Simulation summary

free pair of neutral bromine and mercury atoms, lowest state found, positive when the dipole vector (− to +) points toward Hg by scalar-relativistic r2SCAN => dipole at 2.4 Å internuclear separation 2.05 D
free pair of neutral cobalt and strontium atoms, lowest state found, positive when the dipole vector (− to +) points toward Sr by scalar-relativistic r2SCAN => dipole at 0.25 Å internuclear separation 6.25 D, dipole at 0.3 Å internuclear separation 3.08 D, dipole at 0.35 Å internuclear separation 3.19 D, dipole at 0.4 Å internuclear separation 2.81 D, dipole at 0.45 Å internuclear separation 2.72 D, dipole at 0.5 Å internuclear separation 0.97 D
gaseous NbI2 by PBE0-D3(BJ) => molecular dipole 0.45 D, E(HOMO) -6.49 eV, theoretical HOMO-LUMO separation 3.16 eV, E_ZPE 2.7 kJ/mol, S° at T = 298 K 343 J/(mol K), harmonic vibrational frequency of the most intense IR band 272 1/cm
gaseous IrBr2 by PBE0-D3(BJ) (remark: spin-orbit coupling is treated only roughly) => molecular dipole 0.00 D, E(HOMO) -7.74 eV, theoretical HOMO-LUMO separation 3.27 eV, E_ZPE 3.9 kJ/mol, S° at T = 298 K 311 J/(mol K), harmonic vibrational frequency of the most intense IR band 308 1/cm
gaseous Y(dmamp)3, dmamp: 1-dimethylamino-2-methyl-2-propoxo by PBE0-D3(BJ) => molecular dipole 2.57 D, E(HOMO) -6.29 eV, theoretical HOMO-LUMO separation 5.97 eV, E_ZPE 1573.9 kJ/mol, S° at T = 298 K 814 J/(mol K), harmonic vibrational frequency of the most intense IR band 1240 1/cm
gaseous Ru(acac)2(CO), name: bis(acetylacetonato)(carbonyl)ruthenium by ωB97M-V without VV10//ωB97X-D3(BJ) => magnitude of the dipole moment 1.73 D
free pair of neutral boron and tungsten atoms, lowest state found, positive when the dipole vector (− to +) points toward W by scalar-relativistic r2SCAN => dipole at 0.15 Å internuclear separation 0.41 D, dipole at 0.2 Å internuclear separation 0.47 D, dipole at 0.25 Å internuclear separation 1.06 D, dipole at 0.3 Å internuclear separation 1.24 D, dipole at 0.35 Å internuclear separation 1.31 D, dipole at 0.4 Å internuclear separation 1.27 D
free pair of neutral sodium and rhenium atoms, lowest state found, positive when the dipole vector (− to +) points toward Re by scalar-relativistic r2SCAN => dipole at 2 Å internuclear separation -3.77 D, dipole at 2.2 Å internuclear separation -4.01 D, dipole at 2.4 Å internuclear separation -4.32 D, dipole at 2.6 Å internuclear separation -4.67 D